Calculated properties

compound; theory; remark; result
the gas-phase protolysis GeH4 + CH3OH → GeH3OCH3 + H2; PW6B95-D3(BJ)//ωB97X-D3(BJ); the same calculation in ωB97M-V missed its lab check on activation energies; 298 K activation enthalpy for the singlet channel measured from the separated-reactant asymptote 174.0 kJ mol⁻¹
vapor-phase conversion of BCl3 and CH3 into BCl2 and CH3Cl by an abstraction mechanism; PW6B95-D3(BJ)//ωB97X-D3(BJ); "the same calculation in ωB97M-V missed its lab check on activation energies; the saddle lies below the separated products"; enthalpy of the doublet transition state relative to the separated reactants at 298 K 130.8 kJ mol⁻¹